Calculated properties

[SevenNet-0 (machine-learned potential)] KScTe₂ in P6₃/mmc, No. 194: wavenumber of the lowest-lying optical phonon at the Brillouin zone centre (negative if imaginary) = 24.20 cm^-1
[PET-OMat-S (machine-learned potential)] Ti₈N in P4₂/mnm, No. 136: wavenumber of the lowest-lying optical phonon at the Brillouin zone centre (negative if imaginary) = -51.17 cm^-1